r²SCAN (on a learned potential's structures, which DFT didn't relax again where its forces were small, with any size correction from that potential's own relaxations) gives clinopyroxene NaInGe2O6 an Em (H_i, 3D) of 0.895 eV. r²SCAN (on a learned potential's structures, which DFT didn't relax again where its forces were small, with any size correction from that potential's own relaxations) gives tribarium silicate [I4/mcm, tetragonal] an Em (H_i, 3D) of 1.154 eV.